We ran DFT-HSE06 on Cr on Zr's site in monoclinic ZrO2 in P21/c (charge +1, spin 1/2, about C1 symmetry, nucleus: Zr with 7 O at 2.03 to 2.30 Å, 3.13 Å from the atom with the most spin) (remark: hardly checked against measurements for such a metal; the isotropic part is numerically unsure by about 3 MHz; the isotropic part lacks core polarization) and found that its ⁹¹Zr isotropic hyperfine coupling constant is -21.0 MHz.

We ran r2SCAN on HSE06 geometries on the N_O–Al_Hf pair in HfZrO4 in #7 (polar orthorhombic phase, Hf and Zr in alternate (001) planes, charge +1, spin 1/2, on the O site with 2 Hf and 1 Zr at a mean 2.11 Å, about C1 symmetry, nucleus: Zr with 6 O at 2.03 to 2.22 Å and 1 N at 2.36 Å, 2.36 Å from the atom with the most spin) (remark: the isotropic part is numerically unsure by about 3 MHz; the isotropic part lacks core polarization; in a test radical the isotropic part was over 25% off the all-electron value) and found that its ⁹¹Zr isotropic hyperfine coupling constant is 9.18 MHz.